First-principles data

α-quartz SiO2 [P3221], Al on Si's site next to As on Si's site, charge 0, C1 symmetry, atom: the defect's Al, with 4 O as neighbours
functional: DFT (r2SCAN)
single-atom (Einstein) wavenumber (stiffest axis, with all other atoms held): 592 cm-1
single-atom (Einstein) wavenumber (middle axis, with all other atoms held): 590 cm-1
single-atom (Einstein) wavenumber (softest axis, with all other atoms held): 484 cm-1

4H-SiC, F_C–P_C, 4H polytype, charge +1, C1 symmetry, atom: the defect's F, with 1 Si as neighbours
functional: RPBE at r2SCAN's lattice
single-atom (Einstein) wavenumber (stiffest axis, with all other atoms held): 465 cm-1